* Fe7Co in P-6m2: HSE06 hybrid DFT (remark: doubtful: the cells may be in different spin or electronic states, so their differences needn't come from the stated change) density of states within about 0.4 eV of the Fermi level 0.803 states/eV per atom
* ordered ScSe0.5S0.5 in R3m, C_i (q = 0) center, supercell size: 52 atoms: HSE06 hybrid DFT (remark: doubtful: the average over energy may be far from the value at the Fermi level itself, and can even change the other way) density of states within about 0.4 eV of the Fermi level 0.228 states/eV per atom